crystal & case & method & remark & defect formation energy, q = 0 [eV] \\
\hline
an interstitial N2 molecule in amorphous InGaZnO4 of low density (5.53 g/cm³) & at a site beside a void where it rests at charge 0 as an N2 molecule, with N bonded to no metal, and N bonded to no metal, Fermi level at the conduction band minimum, against N2 gas & HISS & a learned potential made the glass; not checked against measurements; without dispersion; one site in one model & 0.06 \\